crystal; space group; case; functional; workfunction [eV]
SrCuIn₃(100) slab; #107; film thickness 4.5 Å; HSE06 hybrid DFT; 3.43